* gas-phase dissociative ionization e⁻ + Cu(acac)(CNMe) → Cu(acac) + CNMe⁺ + 2 e⁻, CNMe: methyl isocyanide, acac: acetylacetonato: r2SCAN-D4//ωB97X-D3(BJ) (remark: not checked against measurements) thermodynamic energy threshold E_thr at 0 K 13.26 eV
* substrate-free Hf0.5Zr0.5O2 film with a thickness of 16 cation layers, cut parallel to the (110) plane of the polar Pca21 crystal, polar axis c, Hf and Zr in alternate planes, bare: r2SCAN+rVV10 (remark: the same calculation in HSE06 missed its lab check; the k-mesh can miss a band edge) bulk-referenced ionization potential (average of the two surfaces) 6.16 eV
* gas-phase dissociation SiCl3(NEt2)⁺ → SiCl3⁺ + NEt2: ωB97M-V//ωB97X-D3(BJ) (remark: not checked against measurements) dissociation energy at 0 K 3.60 eV
* an isolated pair of neutral H and Nb atoms, lowest electronic state found, the interaction energy over the bare nuclei's repulsion: scalar-relativistic r2SCAN (remark: not checked against measurements) interatomic screening function at 0.6 Å separation 0.0649, interatomic screening function at 0.7 Å separation 0.0444, interatomic screening function at 0.8 Å separation 0.0302, interatomic screening function at 0.9 Å separation 0.0200, interatomic screening function at 1 Å separation 0.0125, interatomic screening function at 1.1 Å separation 0.00675
* HBr on bare beta-Mo2N(001), coverage 0.69 per nm², reacted: split into Br (on Mo) and H (on Mo), 1 Br-H bond opened: rev-vdW-DF2 (remark: the same calculation in r2SCAN+rVV10 missed its lab check; the surface is metastable, as it has a lower form; other products may be lower) ΔE_ads, reactive, from the gas phase (exothermic < 0) -2.66 eV
* [Zn(C2H4N4)(H2O)5]²⁺ in aqueous solution, octahedral, singlet, ligand bound by 1 ring N, protonated at ring N; ligand, in any protonation state: 3-amino-1,2,4-triazole: ωB97M-V/SMD//B3LYP-D4 with no outer waters HOMO energy level (E_HOMO) -9.136 eV, LUMO level (possibly a diffuse orbital) 0.326 eV, continuum solvation energy -882.2 kJ mol⁻¹, electric dipole moment μ (centre-of-mass origin) 14.51 D
* isolated neutral Kr–In atom pair, lowest electronic state found: scalar-relativistic r2SCAN highest occupied molecular orbital (HOMO) energy at r = 0.3 Å -3.81 eV, highest occupied molecular orbital (HOMO) energy at r = 0.35 Å -2.51 eV, highest occupied molecular orbital (HOMO) energy at r = 0.4 Å -1.63 eV, highest occupied molecular orbital (HOMO) energy at r = 0.45 Å -3.08 eV, highest occupied molecular orbital (HOMO) energy at r = 0.5 Å -4.00 eV, highest occupied molecular orbital (HOMO) energy at r = 0.6 Å -2.73 eV
* Os (No. 194), freestanding 0.64-nm-diameter nanowire oriented along the [0001] direction, 10 atoms per repeat: r2SCAN (remark: magnetic here, unlike the bulk, perhaps spuriously; functionals differ widely on its moments) g(E_F), electronic density of states per atom at the Fermi level 0.765 states/(eV atom)
* substrate-free HfO2 film with a thickness of 8 cation layers, cut parallel to the (011) plane of the polar Pca21 crystal, polar axis c, at -3% biaxial strain, bare: r2SCAN on r2SCAN+rVV10 geometries (remark: not checked against measurements; includes the effect of the field from its faces' net charge; it may have no barrier to the lower form; only metastable) (E_slab − N·E_bulk)/(2A), with E_bulk at the same strain as the slab 2.214 J/m^2, excess energy over the strain-free bulk monoclinic polymorph (P21/c) 757.2 meV per cation
* initially clean bixbyite In2O3(111) with 4.5 adsorbed H atoms per nm², reaction 1/2 H2(g) → H(surface), 1.78 nm² cell: r2SCAN+rVV10 (remark: not checked against measurements; a rebuilt layer, which a real surface needn't reach; electrons probably enter the slab's conduction band, so it's sensitive to the cell and method) cumulative average reaction energy up to this coverage, starting from zero -0.39 eV, mean reaction energy between 2.3 nm⁻² and this coverage -0.17 eV
* H at an interstitial site in amorphous In-Zn oxide (In:Zn = 5:1 at. ratio), mean over sites, Fermi level at the conduction band minimum, against ½H2: r2SCAN (remark: a learned potential made the glass; not checked against measurements) defect formation energy E^f[X^q] for q = +1 -1.41 eV, ΔE_f for q = -1, considering only hydridic H for q = -1 1.64 eV
* 6-cation-layer free-standing (10-10) slab of hexagonal wurtzite ZnO (P63mc), 2×1 cell, with 2 NH3 taken up on each face per 34 Å² cell: r2SCAN+rVV10 (remark: not checked against measurements) mean cation Bader charge Q_B in cation layer 1 from the surface, averaged over the upper and lower faces 1.25 e, mean cation Bader charge Q_B in cation layer 2 from the surface, averaged over the upper and lower faces 1.27 e, mean cation Bader charge Q_B in cation layer 3 from the surface, averaged over the upper and lower faces 1.27 e
* InGaZnO4 (amorphous, low density, 4.75 g/cm³), Zn atom (bonded to 4 O at 1.92 to 2.07 Å), defect-free, quenched sample 4: r2SCAN with semicore states (remark: such values missed their lab check; a learned potential made the glass) ⁶⁷Zn NMR quadrupolar coupling parameter C_Q 34.9 MHz
* RhCl* -> Rh* + Cl* on RhAl(110) terminated by both Al and Rh: RPBE//rev-vdW-DF2 (remark: this method puts whole depositions too far uphill) reaction energy E_rxn, non-interacting separate adsorbates -0.07 eV
* gaseous MgMe(NH2), name: amido(methyl)magnesium: ωB97M-V//ωB97X-D3(BJ) (remark: not checked against measurements) vertical IP 8.70 eV, IE_ad 8.40 eV
* gas-phase reaction WBr3 → WBr2 + Br: ωB97M-V//PBE0-D3(BJ) (remark: not checked against measurements; a ground state's spin is unsure) ΔH_298K of reaction 354.2 kJ mol⁻¹
* antipolar orthorhombic (Pbca) HfO2 with In on 6.25% of the cation sites and Nb on 6.25% of the cation sites, stress-free, one quasi-random Hf28In2Nb2O64 cell: PBEsol (remark: not checked against measurements) energy difference from the polar Pca2_1 phase, E − E(Pca2_1) -13.5 meV per formula unit
* molybdite (MoO3), point defect K_i: r2SCAN+rVV10 (remark: this charge state isn't settled) minimum K–O interatomic distance in charge state 0 2.27 Å
* reaction Rh(cod)(Cp)* → Rh(Cp)* + cod* on Rh(111), cod: 1,5-cyclooctadiene: harmonic transition-state theory on rev-vdW-DF2 (remark: this method missed its lab check on barriers; DFT didn't follow the whole path) log10 of the forward rate constant in s⁻¹ at 200 °C -3.2, log10 of the forward rate constant in s⁻¹ at 300 °C -0.3, log10 of the forward rate constant in s⁻¹ at 400 °C 1.8, common logarithm of the rate constant of the back reaction in s⁻¹ per site, at 300 °C and unit coverages -11.4, log10 of the reaction probability per incident gas molecule at 300 °C -4.7
* an O vacancy in amorphous In-Zn oxide (In:Zn = 1:2), mean over O sites bonded to 3 In + 1 Zn: r2SCAN (remark: a learned potential made the glass; not checked against measurements) relative energy with respect to the average oxygen site, charge +2 -0.05 eV
* anatase TiO2 (No. 141), point defect Cu_Ti, charge +2, spin 5/2, about Cs symmetry, nucleus: Cu with 6 O at 1.93 to 2.01 Å, part of the defect and with the most spin: DD-PBE0 on HSE06 geometries (remark: transition-metal guests' couplings missed their lab check; a lower, rearranged state exists; much of the isotropic part may be the PAW potential's error; the orbital term is left out, and may be large) ⁶³Cu isotropic hyperfine constant -129 MHz
* BuNH2 adsorbed on amorphous SiO2 with 4.1 Si-CH3 per nm², coverage 0.69 per nm², intact: RPBE-D3//r2SCAN+rVV10 (remark: not checked against measurements; one small patch, and a learned potential made the glass) ΔE_ads (negative means binding) -0.64 eV
* diamond cubic Si (Fd-3m), Ge on Si's site next to a vacancy of Si, net spin 1 μB at charge +1 and 0 μB at charge 0: r2SCAN (remark: the spin is unsure; a lower electronic state was found; from an extrapolated curve; such barriers missed their lab check, and real ones can be far lower) Marcus barrier for hole capture in charge state 0 0.03 eV
* bare Ir(111), inhibitor layer of aniline (bound by aniline → aniline*), 1.59 nm² cell, 0.6 molecules per nm²: transition-state theory on rev-vdW-DF2//r2SCAN+rVV10 (remark: r2SCAN+rVV10 missed its lab check on layers' densities and losses) decadic logarithm of the molecular desorption rate constant in s⁻¹ at 150 °C -8.7, decadic logarithm of the molecular desorption rate constant in s⁻¹ at 250 °C -3.1, decadic logarithm of the molecular desorption rate constant in s⁻¹ at 350 °C 0.7, decadic logarithm of the molecular desorption rate constant in s⁻¹ at 450 °C 3.4
* tetragonal (P42/nmc) Hf0.75Zr0.25O2 with La on 12.5% of the cation sites and compensating vacancies on 3.12% of the O sites, stress-free, one quasi-random Hf21Zr7La4O62 cell: r2SCAN (remark: not checked against measurements; the tetragonal cell is distorted, and is tetragonal only on average; nearer to cubic than to tetragonal) shortest lattice parameter of the pseudocubic cell 5.162 Å, middle pseudocubic lattice parameter 5.177 Å, length of the longest pseudocubic cell edge 5.182 Å
* Nb1 P1 (No. 109), freestanding 0.78-nm-diameter nanowire oriented along the [100] direction, 10 atoms per repeat, as Nb5P5, 300 K, current along the wire: PBEsol + non-self-consistent spin-orbit coupling on rescaled r2SCAN geometries (remark: not checked against measurements) ballistic conductance at E − E_F = -0.2 eV 4.43 G₀, ballistic conductance at E − E_F = -0.1 eV 2.73 G₀, ballistic conductance at E − E_F = +0.1 eV 3.97 G₀, ballistic conductance at E − E_F = +0.2 eV 4.01 G₀
* fcc Ir(111) / Al-terminated θ-CuAl2(110) junction, listed from the bottom up, matched at 3:1 surface cells, strained by up to 2%, close-packed rows parallel: r2SCAN (remark: an idealized interface) interlayer distance, lower Ir to upper CuAl2 1.75 Å, nearest-neighbor Ir-Al separation between the lower Ir and the upper CuAl2 2.44 Å, nearest-neighbor Ir-Cu separation between the lower Ir and the upper CuAl2 2.68 Å
* gas-phase dissociative electron attachment e⁻ + RhCp(CO)(PH3) → Rh(CO)(PH3)⁻ + Cp: r2SCAN-D4//ωB97X-D3(BJ) (remark: not checked against measurements) thermodynamic energy threshold E_thr at 0 K 2.04 eV
* freestanding (100)-oriented cubic fluorite CeO2 (Fm-3m) film 6 cation layers thick, bare: LDA on r2SCAN+rVV10 geometries (remark: not checked against measurements) surface formation energy (mean of both faces) 1.91 J/m^2, energy relative to the bulk cubic (fluorite, Fm-3m) phase 586.0 meV per cation, absolute value of the vacuum-level discontinuity across the film 0.00 eV
* H/Si(001)-(2×1) with one C atom at the nearest like surface site not directly bonded to the active site, reaction H* + H* → H2(g) (recombinative desorption) at neighbouring atoms of two dimers in one row (Si-H and Si-H), 2.36 nm² cell: transition-state theory on rev-vdW-DF2//r2SCAN+rVV10 (remark: r2SCAN+rVV10 missed its lab check on barriers) log k (base 10, s⁻¹), 400 °C -1.4, log k (base 10, s⁻¹), 600 °C 2.2, log k (base 10, s⁻¹), 800 °C 4.4, log k (base 10, s⁻¹), 1000 °C 5.9
* bare Ru(0001), reaction Ru(EtCp)2 → C14H17Ru* + H* (by C-H scission; Ru(EtCp)2 = bis(ethylcyclopentadienyl)ruthenium) at a full inhibitor layer of (dimethylamino)trimethylsilane (bound by SiMe3(NMe2) → SiC5H14N* + ½ H2; 1.9 per nm²), less one molecule per cell,, 1.57 nm² cell: r2SCAN+rVV10 (remark: an unconfirmed saddle) atoms-in-molecules (AIM) charge of the reacting Ru atom at the transition state 0.08 e, atoms-in-molecules (AIM) charge of the reacting C atom at the transition state -0.32 e, atoms-in-molecules (AIM) charge of the reacting H atom at the transition state -0.03 e
* clean Mo(110), MoO2Cl2 adsorbed on a full inhibitor layer of benzenethiol (bound by PhSH → C6H5* + S* + ½ H2; 2.0 per nm²), less one molecule per cell,, 1.54 nm² cell: r2SCAN+rVV10 (remark: not checked against measurements) E_ads of the molecule (negative = bound) -5.34 eV